Q: What does TPSS give for MoBaS4 (space group I4_1/a, #88)?
A: The theoretical direct gap E_g,dir is 1.285 eV.